DFT results

| Formula | System | Method | Remark | log10 of the forward rate constant from the adsorbed state (s⁻¹) at 250 °C |
|---|---|---|---|---|
| (-111) facet of monoclinic HfO2 bearing 2.3 terminal and 2.3 bridging hydroxyl (OH) groups per square nanometer | reaction O-H* + HfCl4 → O-HfCl3* + HCl at a full inhibitor layer of butanethiol (bound by BuSH + OH* → C4H9S* + H2O; 3.8 per nm²), 1.31 nm² surface unit cell, gas-phase pressure of 10 Pa | transition-state theory on HSE06-D3(BJ)//r2SCAN+rVV10 | not checked against measurements; from a constrained structure, not a true saddle; the true top may be higher; with estimated vibrations | -3.4 |
| (101)-oriented α-cristobalite SiO2 with single ≡Si–OH groups at a surface concentration of 4.9 nm⁻² | reaction Mo(PhEt)2 → Mo(PhEt)* + PhEt (Mo(PhEt)2 = bis(ethylbenzene)molybdenum), 1.63 nm² surface unit cell, gas-phase pressure of 10 Pa | transition-state theory on optB88-vdW//r2SCAN+rVV10 | r2SCAN+rVV10 missed its lab check on sticking probabilities; a lower path may exist; the products lie above the transition state | -9.6 |
| bare (0001) face of ruthenium | reaction Ru(tmm)(CO)3 → C7H5O3Ru* + H* (by C-H scission; Ru(tmm)(CO)3 = tricarbonyl(trimethylenemethane)ruthenium) at a full inhibitor layer of octylphosphonic acid (bound by OctPO3H2 → PC8H18O3* + ½ H2; 5.7 per nm²), 1.57 nm² surface unit cell, gas-phase pressure of 10 Pa | transition-state theory on optB88-vdW//r2SCAN+rVV10 | not checked against measurements; an inhibitor lifts off the surface, over an unknown barrier; from a constrained structure, not a true saddle; includes a rearrangement of the surface; the inhibitors move aside, over an unknown barrier; with estimated vibrations | -72.7 |
| bare (110) face of tungsten | reaction Hf(NMe2)4 → C8H23HfN4* + H* (by C-H scission; Hf(NMe2)4 = tetrakis(dimethylamido)hafnium) at a full inhibitor layer of 1-octanethiol (bound by OctSH → C8H17S* + ½ H2; 6.1 per nm²), 1.48 nm² surface unit cell, gas-phase pressure of 10 Pa | transition-state theory on rev-vdW-DF2//r2SCAN+rVV10 | not checked against measurements; from a constrained structure, not a true saddle; with estimated vibrations | -108.8 |